Computed values

- fluorinated α-Al₂O₃ (0001) surface with an F coverage of 10.2 nm⁻², ligand transfer F* + BCl3 → Cl* + BFCl2, which hands Cl to a top Al atom (originally bonded to 2 O and 2 F), 1.37 nm² supercell: HSE06-D3(BJ)//r²SCAN+rVV10 (remark: r2SCAN+rVV10 missed its lab check on barriers; a lower path may exist; the starting site has a lower form) activation energy from the adsorbed state 0.08 eV, transition-state energy vs. reactants at infinite separation -0.43 eV, Ea,rev (from the adsorbed products) 0.32 eV
- otherwise H-covered Ge(001)-2×1, reaction CH2CH(CH3)2* → H* + CH2C(CH3)2(g) (β-hydride elimination; the group's β H atom goes to the Ge atom that bore the alkyl) at the two atoms of one dimer (Ge-CH2CH(CH3)2 and Ge-H), 2.56 nm² cell: HSE06-D3(BJ)//r²SCAN+rVV10 with a CCSD(T) cluster correction (remark: not checked against measurements) reaction barrier 3.41 eV, activation energy of the reverse reaction starting from the adsorbed products 2.28 eV
- β-Si₃N₄(0001) with surface group densities of 6.0 nm⁻² for NH₂ and 6.0 nm⁻² for NH, etch step (*N)GeF3 + HF(g) → *NH + GeF4(g) (HF breaking the last Ge-N back bond; once the site has reacted with 2 HF; Ge in place of the reacting Si atom; the site also has a dative bond to *NH; the site also has a dative bond to *NH2), cell area 1.50 nm²: RPBE//r²SCAN+rVV10 (remark: r2SCAN+rVV10 missed its lab check on barriers; a higher saddle may lie on the way; other bonds change too; the reference surface relaxed to a lower form) activation energy from the adsorbed state 1.47 eV, relative TS energy (separated reactants = 0) 1.14 eV
- (2×1)-reconstructed Si(100) surface with each dimer atom capped by a single F, etch step (*Si)2CF2 → the surface without it + CF2(g) (CF2 leaving; once the site has reacted with 1 F2; C in place of the reacting Si atom), cell area 1.18 nm²: HSE06-D3(BJ)//r²SCAN+rVV10 with a ωB97M-V cluster correction (remark: r2SCAN+rVV10 missed its lab check on barriers; no saddle was found) activation barrier 3.45 eV
- GaF₃(01-12), fivefold site, ligand transfer F* + HBr → Br* + HF, which hands Br to a top Ga atom (originally bonded to 5 F), 2.01 nm² supercell: HSE06-D3(BJ)//r²SCAN+rVV10 (remark: r2SCAN+rVV10 missed its lab check on barriers; a higher saddle may lie on the way; a lower path may exist; the saddle covers only a later part of the step) activation energy from the initial state 0.77 eV, transition-state energy vs. reactants at infinite separation -0.31 eV, overall barrier including desorption (largest rise from any state to a later one) 1.21 eV
- non-crystalline SiO₂ with 4.1 F atoms per square nanometre, etch step (*O)2SiF2 + Cl2(g) → (*O)SiClF2 + *OCl (Cl2 breaking the Si-O back bond), site with one Si atom initially bonded to two F (1.56, 1.58 Å) and two O (1.60, 1.61 Å), 1.45 nm² surface cell: ωB97M-V//r²SCAN+rVV10 with a CCSD(T) cluster correction (remark: r2SCAN+rVV10 missed its lab check on barriers; a lower path may exist; one patch of a glass that a learned potential made; one site of one small amorphous model; the surface is metastable, as it has a lower form) activation energy from the adsorbed state 3.52 eV, transition-state energy vs. reactants at infinite separation 3.15 eV, transition-state energy relative to the final state, ETS − EFS 1.68 eV, overall energy barrier (largest energy rise from any state to any later state) 3.52 eV
- SiOₓ glass (x = 1.5, simulated as Si₄₄O₆₆), reaction Si-O + H2 → Si-H + H-O of one molecule with one Si-O bond, for the bond with the lowest-energy transition state found: r²SCAN+rVV10 (remark: barely checked against measurements; the glass is a bond-switching model; probably about 0.2 eV too low, to judge by coupled cluster on molecules) energy barrier relative to the most stable pre-reaction complex at the bond 1.95 eV
- CuCl(110), ligand transfer Cl* + Htfac → tfac* + HCl (tfac = trifluoroacetylacetonate), which hands tfac to a top Cu atom (originally bonded to 3 Cl), 1.60 nm² cell: RPBE//r²SCAN+rVV10 (remark: r2SCAN+rVV10 missed its lab check on barriers; no saddle was found; the whole slab distorted, so it may not be the real surface) activation energy from the adsorbed state 1.43 eV
- clean GaAs(110), etch step *GaCl + Cl2(g) → *GaCl-Cl + Cl (on 1 As), where Cl is shared with Ga (Cl2 splitting its Cl-Cl bond; once the site has reacted with 1 Cl2), cell area 1.35 nm²: HSE06-D3(BJ)//r²SCAN+rVV10 (remark: not checked against measurements; a barrierless path may exist; a higher saddle may lie on the way; a lower path may exist; the molecule first splits at other atoms; the saddle covers only a later part of the step) activation energy relative to the start of the reaction path 0.89 eV, relative TS energy (separated reactants = 0) -1.94 eV
- clean GaN(10-10), etch step (*N)2(*NH)GaBr → the surface without it + GaBr(g) (GaBr leaving; once the site has reacted with 1 HBr), cell area 0.99 nm²: HSE06-D3(BJ)//r²SCAN+rVV10 (remark: not checked against measurements; a higher saddle may lie on the way; a spin crossing wasn't calculated; it's only for a move to another site; the saddle covers only part of the step; the saddle may be that of another motion) activation barrier 3.76 eV, reverse barrier height measured from the adsorbed product state 0.11 eV, overall energy barrier (largest increase from any state to a subsequent one, including desorption) 7.25 eV
- LaF3(0001), ligand transfer F* + HI → I* + HF, which hands I to a top La atom (originally bonded to 9 F), 1.33 nm² cell: HSE06-D3(BJ)//r²SCAN+rVV10 (remark: r2SCAN+rVV10 missed its lab check on barriers; a higher saddle may lie on the way; a lower path may exist; other bonds change too; the saddle may be that of another motion) activation energy from the adsorbed state 0.01 eV, transition-state energy vs. reactants at infinite separation -0.46 eV, Ea,rev (from the adsorbed products) 0.43 eV
- otherwise clean InN(10-10) surface, reaction H2(g) + C2H5* → H* + C2H6(g) (exchange with a surface group; the molecule's H atom bonds to the surface group's C atom, and the rest of the molecule stays on the surface) at a surface In atom, neighbouring N site occupied by H, cell area 1.61 nm²: RPBE//r²SCAN+rVV10 (remark: not checked against measurements) activation energy from the adsorbed state 1.09 eV, saddle-point energy relative to the separated reactants 1.13 eV, activation energy of the reverse reaction starting from the adsorbed products 1.21 eV, overall energy barrier including desorption (largest rise from any state to a later one) 1.13 eV
- hydrogen-covered (0001) face of 4H-SiC with bilayer-high surface steps, reaction AlCH3(g) + H* → AlH(CH3)* (insertion in a surface bond) at a surface C atom at a step's edge, 2.62 nm² supercell: HSE06-D3(BJ)//r²SCAN+rVV10 (remark: not checked against measurements; a barrierless path may exist) activation energy from the adsorbed state 1.37 eV, saddle-point energy relative to the separated reactants 0.89 eV, reverse barrier height Eb,rev 2.37 eV, overall activation energy, largest rise from any state to a later one 1.37 eV
- otherwise clean InP(111)A with the 2×2 reconstruction, reaction C2H5* → H* + C2H4(g) (β-hydride elimination; the group's β H atom goes to a surface P atom that is bonded to its site) at two bonded surface atoms (In-C2H5 and bare P), 1.80 nm² supercell: r²SCAN+rVV10 (remark: not checked against measurements) reaction barrier 1.18 eV, activation energy of the reverse reaction starting from the adsorbed products 0.49 eV
- Ru(10-10) with a terrace Cl coverage of 1.1 nm⁻², etch step *RuCl2 + *Cl → RuCl3(g) (the Ru is an adatom, and takes Cl from the terrace), 0.92 nm² supercell: rev-vdW-DF2//r²SCAN+rVV10 (remark: not checked against measurements; its electronic state is in doubt; r2SCAN+rVV10's magnetism here may be an artefact) activation energy Ea 0.47 eV, Ea,rev (from the adsorbed products) 0.04 eV
- amorphous HfSiO4, reaction Hf-O + HBr → Hf-Br + H-O of one molecule with one Hf-O bond, at one 2.11 Å bond picked as typical, with the attacked Hf bonded to 6 O, and the leaving O to 1 Si and 2 Hf at angles of 92° and 135° to the bond: rev-vdW-DF2 on r²SCAN+rVV10 geometries (remark: barely checked against measurements; a learned potential made the glass; probably about 0.2 eV too low, to judge by coupled cluster on molecules; the search is unsure in glasses with a metal; next to no barrier is left with zero-point energy; the attacked bond doesn't fully break) energy barrier relative to the most stable pre-reaction complex at the bond 0.05 eV
- a-Si₂N₂O (1.7 NH₂ nm⁻², 3.4 OH nm⁻², 3.4 NH nm⁻²), etch step (*N)(*O)2Si(NH2) + HCl(g) → (*O)2SiCl(NH2) + *NH (HCl breaking the Si-N back bond), Si center, neighbors before reaction O (1.63 Å), O (1.64 Å), N (1.71 Å) and N (1.72 Å), scission of the 1.72 Å bond, 1.18 nm² cell: HSE06-D3(BJ)//r²SCAN+rVV10 (remark: r2SCAN+rVV10 missed its lab check on barriers; a proton is already shared or passed in the adsorbed state; its edge-sharing tetrahedra may be unusually reactive; one patch of a glass that a learned potential made; one site of one small amorphous model; the surface is metastable, as it has a lower form) activation energy from the adsorbed state 1.48 eV
- Mo(110) with 0.9 I per nm² on its terrace, etch step *MoI + *I → MoI2(g) (the Mo is an adatom, and takes I from the terrace), 1.12 nm² cell: r²SCAN+rVV10 (remark: not checked against measurements; a higher saddle may lie on the way) activation energy Ea 0.30 eV, Ea,rev (from the adsorbed products) 0.14 eV
- bare (111)B face of InAs reconstructed with 2×2 periodicity, reaction Zn(C2H5)2(g) → ZnC2H5* + C2H5* (dissociative adsorption) at two atoms of one trimer (bare As and bare As), 1.92 nm² supercell: r²SCAN+rVV10 (remark: this method missed its lab check on barriers) activation energy from the adsorbed state 0.76 eV, saddle-point energy relative to the separated reactants 0.10 eV, reverse barrier height Eb,rev 1.38 eV, overall activation energy, largest rise from any state to a later one 0.76 eV
- non-crystalline CaMgSi₂O₆, reaction Mg-O + NH3 → Mg-NH2 + H-O of one molecule with one Mg-O bond, for the bond with the lowest-energy transition state found: PBE0-D3(BJ) on r²SCAN+rVV10 geometries (remark: barely checked against measurements; a learned potential made the glass; probably about 0.2 eV too low, to judge by coupled cluster on molecules; the search is unsure in glasses with a metal; not counting bonds whose product is barely a minimum) energy barrier relative to the most stable pre-reaction complex at the bond 1.32 eV
- non-crystalline InGaZnO₄, reaction In-O + NH3 → In-NH2 + H-O of one molecule with one In-O bond, site: one bond selected for low TS energy, length: 2.12 Å, attacked In neighbours: 6 O, leaving O neighbours: 1 Zn + 2 In, angles to the bond at O: 116°, 138°: r²SCAN+rVV10 (remark: barely checked against measurements; a learned potential made the glass; other bonds change too; probably about 0.2 eV too low, to judge by coupled cluster on molecules; the search is unsure in glasses with a metal; includes the molecule's move from another atom, where it may react more easily) energy barrier relative to the most stable pre-reaction complex at the bond 0.42 eV
- hydroxylated monoclinic HfO2(001), with 7.6 bridging OH per nm², reaction O-H* + Si2Cl6 → O-Si(SiCl3)Cl2* + HCl (first ligand exchange; SiCl3 = trichlorosilyl), 1.06 nm² cell: RPBE//r²SCAN+rVV10 (remark: r2SCAN+rVV10 missed its lab check on barriers; a higher saddle may lie on the way; a lower path may exist) forward activation energy, maximum minimum-to-transition-state rise 1.65 eV, saddle-point energy relative to the separated reactants 1.90 eV
- clean anatase TiO₂(101), etch step NF3(g) → F (on 1 Ti) + F (on 2 Ti) + NF (on 1 O), which frees NOF, with the surface's Ti-O and Ti-O parted (NF3 breaking its N-F bond), 1.16 nm² supercell: rev-vdW-DF2//r²SCAN+rVV10 (remark: not checked against measurements) activation energy from the adsorbed state 0.53 eV, transition-state energy vs. reactants at infinite separation 0.24 eV, transition-state energy relative to the final state, ETS − EFS 3.92 eV, overall energy barrier (largest energy rise from any state to any later state) 0.53 eV
- H-terminated Ge(001)-(2×1), reaction SiH2Cl2(g) + H* → SiHCl2* + H2(g) (exchange with a surface group; the two bonds swap partners) at a surface Sn atom next to Ge, 2.56 nm² supercell: rev-vdW-DF2//r²SCAN+rVV10 (remark: not checked against measurements; a lower path may exist) activation energy from the adsorbed state 1.98 eV, saddle-point energy relative to the separated reactants 1.74 eV, activation energy of the reverse reaction starting from the adsorbed products 2.27 eV, overall energy barrier including desorption (largest rise from any state to a later one) 1.98 eV
- H-terminated Si(001)-(2×1), reaction CH3(g) + H* → CH4(g) (abstraction by a radical) at a surface Ge atom next to Ge, cell area 2.36 nm²: HSE06-D3(BJ)//r²SCAN+rVV10 with a ωB97M-V cluster correction (remark: r2SCAN+rVV10 missed its lab check on barriers) activation energy from the adsorbed state 0.10 eV, relative energy of the TS (separated reactants = 0) -0.05 eV, Ea,rev (from adsorbed products) 1.66 eV, overall energy barrier including desorption (largest rise from any state to a subsequent one) 0.13 eV
- h-La₂O₃(0001), bare, etch step *La + *OH + HF(g) → *La-F + H2O(g) (HF turning OH into H2O; once the site has reacted with 1 HF), cell area 1.20 nm²: RPBE//r²SCAN+rVV10 (remark: not checked against measurements; a barrierless path may exist; a higher saddle may lie on the way; no saddle was found) activation energy relative to the start of the reaction path 0.39 eV
- surface-fluorinated monoclinic ZrO₂(-111) (F coverage: 18.0 atoms/nm²), ligand transfer F* + Al(C2H5)3 → C2H5* + AlF(C2H5)2, which hands C2H5 to a top Zr atom (originally bonded to 5 F and 3 O), 1.33 nm² supercell: rev-vdW-DF2//r²SCAN+rVV10 (remark: r2SCAN+rVV10 missed its lab check on barriers; a higher saddle may lie on the way; a lower path may exist; the starting site has a lower form; the surface is metastable, as it has a lower form) activation energy from the adsorbed state 0.40 eV, transition-state energy vs. reactants at infinite separation -0.35 eV, Ea,rev (from the adsorbed products) 0.86 eV
- (100) surface of β-ZrF₄, ligand transfer F* + CH3COCl → Cl* + CH3COF, which hands Cl to a top Zr atom (originally bonded to 6 F), 1.54 nm² supercell: ωB97M-V//r²SCAN+rVV10 (remark: r2SCAN+rVV10 missed its lab check on barriers; a higher saddle may lie on the way; a lower path may exist) activation energy from the adsorbed state 1.01 eV, transition-state energy vs. reactants at infinite separation -0.34 eV, ETS − E_intermediate for the reverse step 0.16 eV, overall barrier including desorption (largest rise from any state to a later one) 1.40 eV
- non-crystalline SrTiO₃, reaction Ti-O + H2 → Ti-H + H-O of one molecule with one Ti-O bond, at one 1.84 Å bond picked for a low product, with the attacked Ti bonded to 5 O, and the leaving O to 1 Ti and 4 Sr at angles of 89°, 95°, 105° and 159° to the bond: r²SCAN on r²SCAN+rVV10 geometries (remark: barely checked against measurements; a learned potential made the glass; other bonds change too; probably about 0.2 eV too low, to judge by coupled cluster on molecules; the search is unsure in glasses with a metal; reducing the cations instead may be far more favourable; includes the molecule's move from another atom, where it may react more easily; the attacked bond doesn't fully break) energy barrier relative to the most stable pre-reaction complex at the bond 0.90 eV
- bare GaP(110), etch step (*Cl)2(*PH)GaCl → the surface without it + GaCl3(g) (GaCl3 leaving; once the site has reacted with 3 HCl), 1.25 nm² cell: HSE06-D3(BJ)//r²SCAN+rVV10 (remark: not checked against measurements; no saddle was found) activation energy Ea 2.03 eV
- pristine MgO(100) surface, ligand transfer O* + BF3 → O-BF2* + F*, which hands F to a top Mg atom (originally bonded to 5 O), 1.41 nm² supercell: rev-vdW-DF2//r²SCAN+rVV10 (remark: not checked against measurements; a lower path may exist; the saddle may be that of another motion) activation energy from the adsorbed state 2.05 eV, transition-state energy vs. reactants at infinite separation 0.10 eV, transition-state energy relative to the final state, ETS − EFS 0.05 eV
- bare (111) surface of cubic bixbyite In₂O₃, etch step SOCl2(g) → Cl (on 2 In) + SOCl (on 1 In and 1 O), with the surface's In-O parted (SOCl2 breaking its S-Cl bond), cell area 1.78 nm²: RPBE//r²SCAN+rVV10 (remark: not checked against measurements) activation energy from the adsorbed state 0.18 eV, relative TS energy (separated reactants = 0) 0.18 eV, back-reaction barrier 1.60 eV